We ran LDA on D022 TiAl3(100) surface (film thickness 7.7 Å) and found that its density of states within about 0.2 eV of the Fermi energy is 0.761 states/eV per atom.

We ran PBE on a neutral Nb vacancy in NbMoAlC in P-6m2 (32-atom cell, from the pure elements) and found that its E_f is 3.19 eV.